Calculated properties

DFT (PBE) run on Li4LaCaGe4 (C2/m) finished: avg. NN distance at the Li site (4 neighbors) = 2.671 Å